Simulation summary

the aqueous reaction of water with the GaAs model cluster Ga(OH)2(H2O)-AsH2 that breaks the Ga–As bond (microsolvated by 4 additional waters, hydrolysis in pure water) was studied in PBE0-D3(BJ)/SMD//B3LYP-D4 (remark: this method missed its lab check; the metal has fewer neighbors than in many solids, so may react far more easily than its film; the metal may hold too few waters; ωB97M-V's barriers on metals are below measured ones), where its free energy of activation ΔG_act (25 °C, max. rise from reactants or any prior minimum) equals 71.9 kJ mol⁻¹ and its log10 of the Eyring rate constant per bond (s⁻¹) in pure water at 25 °C equals 0.2.
Within LC-ωPBE-D3(BJ)/SMD//B3LYP-D4, the aqueous cleavage of the Si-N bond of Si(OSi(OH)3)(OH)2-NHSiH3 (a cluster model of nitride with silica on it) by OH⁻ (3 further explicit waters, etchant at 1 mol/L, associative path) (remark: this method missed its lab check; ωB97M-V's Si-N barriers are far below those from measured etch rates) is found to have a free energy of activation ΔG_act (25 °C, max. rise from reactants or any prior minimum) of 59.4 kJ mol⁻¹ and a log10 k (Eyring, per bond, k in s⁻¹, 25 °C, 1 M etchant) of 2.4.
Within LC-ωPBE-D3(BJ)/SMD//B3LYP-D4, the cleavage of the Si–N bond of the silicon nitride cluster model Si(NH2)3-NHSiF3 by HF in aqueous solution (microsolvated by 3 extra waters, 1 mol/L etchant, associative route) (remark: this method missed its lab check; probably overstates the barrier, as another protonated group would leave first; ωB97M-V's Si-N barriers are far below those from measured etch rates) is found to have a free energy of activation ΔG_act (25 °C, max. rise from reactants or any prior minimum) of 88.2 kJ mol⁻¹ and a log10 k (Eyring, per bond, k in s⁻¹, 25 °C, 1 M etchant) of -2.7.
the Si(NH2)2(OH)-NHSiH3 + N(CH3)4⁺/OH⁻ reaction in water (Si–N cleavage, silicon nitride cluster model) (associative route in 1 M pre-associated etchant with 3 extra explicit solvent waters) was studied in PBE0-D3(BJ)/SMD//B3LYP-D4 (remark: this method missed its lab check; ωB97M-V's Si-N barriers are far below those from measured etch rates), where its free energy of activation ΔG_act (25 °C, max. rise from reactants or any prior minimum) equals 67.1 kJ mol⁻¹ and its log10 k (Eyring, per bond, k in s⁻¹, 25 °C, 1 M preassociated etchant) equals 1.0.
Within LC-ωPBE-D3(BJ)/SMD//B3LYP-D4, the cleavage of the Si(OH)2-Si backbond by OH⁻ in water on an edge of the H-capped Si10 cage model of Si(100) (microsolvated by 3 extra waters, 1 mol/L etchant, associative route) (remark: this method missed its lab check) is found to have a free energy of activation ΔG_act (25 °C, max. rise from reactants or any prior minimum) of 65.7 kJ mol⁻¹ and a log10 k (Eyring, per bond, k in s⁻¹, 25 °C, 1 M etchant) of 1.3.
Within r2SCAN-D4/SMD//B3LYP-D4, the aqueous cleavage of the Si-Si bond of SiH2(OH)-SiH2BH3⁻ (a cluster model of boron-doped silicon) by water (3 additional explicit water molecules, pure water, associative pathway, not the lowest one found) (remark: this method missed its lab check) is found to have a free energy of activation ΔG_act (25 °C, max. rise from reactants or any prior minimum) of 163.3 kJ mol⁻¹.
the aqueous oxidation of the Si-H bond of Si(SiH3)(NH2)(OH)-H (a cluster model of silicon with nitrogen) by peracetic acid (reactants plus 3 explicit H2O, etchant conc. 1 M, multistep oxidative route) was studied in PBE0-D3(BJ)/SMD//B3LYP-D4 (remark: this method missed its lab check; probably overstates the barrier, as another protonated group would leave first), where its free energy of activation ΔG_act (25 °C, max. rise from reactants or any prior minimum) equals 35.5 kJ mol⁻¹ and its log10 k (Eyring, per bond, k in s⁻¹, 25 °C, 1 M etchant) equals 6.6.
the aqueous cleavage of the Si-O bond of SiH2(SiH3)-OH (a cluster model of silicon) by H3PO4 (3 further explicit waters, etchant at 1 mol/L, associative path) was studied in ωB97M-V/SMD//B3LYP-D4 (remark: this method missed its lab check), where its free energy of activation ΔG_act (25 °C, max. rise from reactants or any prior minimum) equals 52.8 kJ mol⁻¹, its log10 k (Eyring, per bond, k in s⁻¹, 25 °C, 1 M etchant) equals 3.5 and its base-10 logarithm of the second-order rate constant per bond in L/(mol·s) from the Eyring equation at 25 °C and infinite dilution equals 3.5.
Within r2SCAN-D4/SMD//B3LYP-D4, the aqueous cleavage of the Si-O bond of Si(OH)3-OAs(OH)2 (a cluster model of arsenic-doped oxide) by HF with H3O⁺ (3 further explicit waters, etchant at 1 mol/L, its parts already together, associative path) (remark: this method missed its lab check) is found to have a free energy of activation ΔG_act (25 °C, max. rise from reactants or any prior minimum) of 47.1 kJ mol⁻¹ and a log10 k (Eyring, per bond, k in s⁻¹, 25 °C, 1 M preassociated etchant) of 4.5.
Within r2SCAN-D4/SMD//B3LYP-D4, the aqueous reaction Si(NH2)2NH(SiH2NH) (ring cluster model of silicon nitride) + HF2⁻ with Si–N cleavage at Si(NH2)2-NH (explicit solvation by 3 further H2O, 1 mol dm⁻³ etchant, associative mechanism as an alternative to the lowest route found) (remark: this method missed its lab check; ωB97M-V's Si-N barriers are far below those from measured etch rates) is found to have a free energy of activation ΔG_act (25 °C, max. rise from reactants or any prior minimum) of 32.1 kJ mol⁻¹.
the aqueous cleavage of the Ga-O bond of [Ga(OH)3-OSi(OH)3]⁻ (a cluster model of a silicate of Ga) by OH⁻ (3 further explicit waters, etchant at 1 mol/L, hydrolysis) was studied in ωB97M-V/C-PCM//B3LYP-D4 (remark: this method missed its lab check; continuum solvation is poor at so high a charge; the metal has fewer neighbors than in many solids, so may react far more easily than its film; the metal may hold too few waters; ωB97M-V's barriers on metals are below measured ones; forms with a further bridge, which can be much lower, were left out), where its free energy of activation ΔG_act (25 °C, max. rise from reactants or any prior minimum) equals 36.3 kJ mol⁻¹ and its log10 k (Eyring, per bond, k in s⁻¹, 25 °C, 1 M etchant) equals 6.4.
Within ωB97M-V/C-PCM//B3LYP-D4, the aqueous reaction HfF3-OSi(OH)3 + F⁻ (Hf–O cleavage, Hf silicate cluster model) (3 added explicit waters, c(etchant) = 1 mol/L, via initial addition of the new group to the metal) (remark: this method missed its lab check; rough, as its top isn't a saddle; the metal has fewer neighbors than in many solids, so may react far more easily than its film; the metal may hold too few waters; ωB97M-V's barriers on metals are below measured ones; forms with a further bridge, which can be much lower, were left out) is found to have a free energy of activation ΔG_act (25 °C, max. rise from reactants or any prior minimum) of 81.2 kJ mol⁻¹ and a log10 k (Eyring, per bond, k in s⁻¹, 25 °C, 1 M etchant) of -1.4.
Within LC-ωPBE-D3(BJ)/SMD//B3LYP-D4, the B-O bond-breaking step in the etching of borosilicate glass by aqueous HF + H3O⁺ (cluster model BF2-OSi(OH)3) (associative route in 1 M pre-associated etchant with 3 extra explicit solvent waters) (remark: this method missed its lab check; rough, as its top isn't a saddle) is found to have a free energy of activation ΔG_act (25 °C, max. rise from reactants or any prior minimum) of 65.1 kJ mol⁻¹ and a log10 k (Eyring, per bond, k in s⁻¹, 25 °C, 1 M preassociated etchant) of 1.4.
the aqueous cleavage of the Si-H bond of Si(NH2)3-H (a cluster model of hydrogen-rich nitride or polysilazane) by OH⁻ (3 further explicit waters, etchant at 1 mol/L, an alternative to the lowest path found, associative path) was studied in DLPNO-CCSD(T)/CBS//B3LYP-D4 plus ωB97M-V/SMD solvation (remark: this method missed its lab check), where its free energy of activation ΔG_act (25 °C, max. rise from reactants or any prior minimum) equals 67.9 kJ mol⁻¹.
the aqueous oxidation of the Si-H bond of Si-H at a corner of a ten-atom cage cut from silicon and capped with H, as on a (111) face (a cluster model of silicon) by HO2⁻ (reactants plus 3 explicit H2O, etchant conc. 1 M, multistep oxidative route) was studied in PBE0-D3(BJ)/SMD//B3LYP-D4 (remark: this method missed its lab check), where its free energy of activation ΔG_act (25 °C, max. rise from reactants or any prior minimum) equals 72.6 kJ mol⁻¹ and its log10 k (Eyring, per bond, k in s⁻¹, 25 °C, 1 M etchant) equals 0.1.
Within ωB97M-V/SMD//B3LYP-D4, the Si-C bond-breaking step in wet etching of low-k SiCOH (modeled by the Si(OH)F2-CH3 cluster) by aqueous OH⁻ (microsolvated by 3 extra waters, 1 mol/L etchant, associative route) (remark: this method missed its lab check) is found to have a free energy of activation ΔG_act (25 °C, max. rise from reactants or any prior minimum) of 151.3 kJ mol⁻¹, a log10 k (Eyring, per bond, k in s⁻¹, 25 °C, 1 M etchant) of -13.7 and a base-10 logarithm of the second-order rate constant per bond in L/(mol·s) from the Eyring equation at 25 °C and infinite dilution of -8.6.
Within ωB97M-V/SMD//B3LYP-D4, the aqueous cleavage of the P-O bond of [P(O)(OH)2-OP(O)2(OH)]⁻ by water (3 further explicit waters, in pure water, an alternative to the lowest path found, dissociative path) (remark: this method missed its lab check; rough, as a constrained structure stands in for a saddle) is found to have a free energy of activation ΔG_act (25 °C, max. rise from reactants or any prior minimum) of 122.2 kJ mol⁻¹.
Within PBE0-D3(BJ)/SMD//B3LYP-D4, the aqueous cleavage of the Ge-Si bond of GeH-Si at a corner of a ten-atom cage cut from silicon and capped with H, as on a (111) face, with Si elsewhere (a cluster model of SiGe) by OH⁻ (extra explicit H2O: 3, etchant: 1 mol/L, pathway: direct, no adduct) (remark: this method missed its lab check; ωB97M-V's barriers for Ge and SiGe are far above those from measured etch rates) is found to have a free energy of activation ΔG_act (25 °C, max. rise from reactants or any prior minimum) of 130.9 kJ mol⁻¹ and a log10 k (Eyring, per bond, k in s⁻¹, 25 °C, 1 M etchant) of -10.1.
the aqueous oxidation of the Si-H bond of SiH(SiH3)2-H (a cluster model of silicon) by H2O2 with NH3 (3 extra explicit H2O, preassociated etchant at 1 mol/L, multistep oxidation) was studied in ωB97M-V/C-PCM//B3LYP-D4 (remark: this method missed its lab check), where its free energy of activation ΔG_act (25 °C, max. rise from reactants or any prior minimum) equals 115.4 kJ mol⁻¹ and its log10 k (Eyring, per bond, k in s⁻¹, 25 °C, 1 M preassociated etchant) equals -7.4.
Within DLPNO-CCSD(T)/CBS//B3LYP-D4 plus ωB97M-V/SMD solvation, aqueous-phase scission of the silicon–oxygen bond in Si(OSiH3)2(OH)-OSiH3 (a molecular model for SiO2) by the HF2⁻ ion (microsolvated by 3 extra waters, 1 mol/L etchant, associative route) (remark: this method missed its lab check) is found to have a free energy of activation ΔG_act (25 °C, max. rise from reactants or any prior minimum) of 58.2 kJ mol⁻¹ and a log10 k (Eyring, per bond, k in s⁻¹, 25 °C, 1 M etchant) of 2.6.
aqueous Ge–Ge bond scission in the Ge model cluster Ge(GeH3)(OH)2–GeH3 by HF (extra explicit waters: 3, etchant: 1 M, mechanism: direct (no adduct), path: alternative to the lowest found) was studied in PBE0-D3(BJ)/SMD//B3LYP-D4 (remark: this method missed its lab check; ωB97M-V's barriers for Ge and SiGe are far above those from measured etch rates), where its free energy of activation ΔG_act (25 °C, max. rise from reactants or any prior minimum) equals 136.5 kJ mol⁻¹.
the attack of aqueous F⁻ that breaks the Si–Si bond of the SiGe cluster model SiH(GeH3)(SiH3)-SiH3 (explicit solvation by 3 further H2O, 1 mol dm⁻³ etchant, associative mechanism as an alternative to the lowest route found) was studied in PBE0-D3(BJ)/SMD//B3LYP-D4 (remark: this method missed its lab check), where its free energy of activation ΔG_act (25 °C, max. rise from reactants or any prior minimum) equals 134.5 kJ mol⁻¹.
Si–Si bond oxidation in SiH2(OH)-SiH3 (Si cluster model) by aqueous HO2⁻ (reactants plus 3 explicit H2O, etchant conc. 1 M, multistep oxidative route) was studied in ωB97M-V/SMD//B3LYP-D4 (remark: this method missed its lab check), where its free energy of activation ΔG_act (25 °C, max. rise from reactants or any prior minimum) equals 27.7 kJ mol⁻¹, its log10 k (Eyring, per bond, k in s⁻¹, 25 °C, 1 M etchant) equals 7.9 and its base-10 logarithm of the second-order rate constant per bond in L/(mol·s) from the Eyring equation at 25 °C and infinite dilution equals 9.6.
Within ωB97M-V/C-PCM//B3LYP-D4, the cleavage of the Si–Ge bond by aqueous F⁻ in the SiH2(OH)-Ge(GeH3)3 cluster model of SiGe (microsolvated by 3 extra waters, 1 mol/L etchant, associative route) (remark: this method missed its lab check; ωB97M-V's barriers for Ge and SiGe are far above those from measured etch rates) is found to have a free energy of activation ΔG_act (25 °C, max. rise from reactants or any prior minimum) of 37.7 kJ mol⁻¹ and a log10 k (Eyring, per bond, k in s⁻¹, 25 °C, 1 M etchant) of 6.2.